Calculated properties

LiGa3As2Se2 (P-4m2, no. 115); DFT-PBEsol; cell volume per atom 22.8 A^3/atom
Sc3TiSn2N2 (P3m1, no. 156); PET-OMat-S (machine-learned potential); c44 77.69 GPa; ν (Hill average) 0.220; vL (polycrystal) 6.138 km s⁻¹; transverse sound velocity vt of the polycrystalline aggregate 3.677 km s⁻¹; elastic Debye temperature θD 476.4 K
NbWS2Se2 (Pm); rev-vdW-DF2; cell volume per atom 19.9 A^3/atom
Ge2Bi2Te5 (P1, no. 1), ordered, space group P1, 61% unlike pairs; optB88-vdW (remark: doubtful: it includes the strain energy of another functional's geometry); total-energy difference E − E(ordered Cm) -0.523 meV atom⁻¹